First-principles data

At the MS2 level, HgPbTe2 (P4/mmm) shows an enthalpy of mixing ΔH_mix from the Fm-3m end members PbTe and HgTe of 58.79 meV atom⁻¹.